{"formula": "YScGa", "sg": "Pnma", "xc": "r2SCAN", "formation energy per atom [eV atom⁻¹]": -0.56}
{"formula": "LiBa2CuP2", "sg": "P-6m2", "xc": "r2SCAN", "formation energy per atom [eV atom⁻¹]": -0.98}
{"formula": "Sn4Ge6S2TeSe7", "sg": "Pm", "xc": "optB86b-vdW", "formation energy per atom [eV atom⁻¹]": -0.37}
{"formula": "ZrPd2Al5", "sg": "I4/mmm", "xc": "r2SCAN", "formation energy per atom [eV atom⁻¹]": -0.74}
{"formula": "MnHfF6", "sg": "R-3", "xc": "PBEsol", "formation energy per atom [eV atom⁻¹]": -3.21}
{"formula": "CaZnSiGeN4", "sg": "I-4", "xc": "LDA", "formation energy per atom [eV atom⁻¹]": -1.17}
{"formula": "Ge5Se3S3", "sg": "Cm", "xc": "PBEsol", "formation energy per atom [eV atom⁻¹]": -0.26}
{"formula": "BaCa2Au2", "sg": "Cmc21", "xc": "mBEEF", "remark": "doubtful: it includes the strain energy of another functional's geometry", "formation energy per atom [eV atom⁻¹]": -0.70}